Calculated properties

Task: estimate the PBEsol on r²SCAN geometries result for vacancy-mediated migration of osmium in ZrSi2 [Cmcm] (replacing Zr, paired with a vacancy on the Zr sublattice, axis lengths c < a < b) (remark: not checked against measurements; an upper bound; activation energies built on it missed their lab check).
Answer: in-plane migration barrier, (010) plane 3.52 eV and highest saddle-point energy for solute jumps, relative to the most stable solute–vacancy pair 2.20 eV